First-principles data

r2SCAN predicts that Na₂CdPt₂O₆ (C2/m) has an electron density-of-states effective mass of 2.8 m₀, an effective density of states in the conduction band at 300 K of 1.2e+20 cm⁻³, an energy separation between the two lowest conduction bands of 0.38 eV, a hole effective mass of 2.6 m₀, a hole density-of-states effective mass of 3.0 m₀ and a valence band effective density of states Nv at 300 K of 1.3e+20 cm⁻³.
r2SCAN+rVV10 gives Cs₂Ag₂US₄ (C2/m) an electron density-of-states effective mass of 3.5 m₀, an effective density of states in the conduction band at 300 K of 1.7e+20 cm⁻³, a gap to the next-higher conduction band in the same spin channel of 0.10 eV, a spin splitting between the conduction band edges of 0.77 eV, a hole effective mass of 2.6 m₀ and a hole density-of-states effective mass of 2.8 m₀.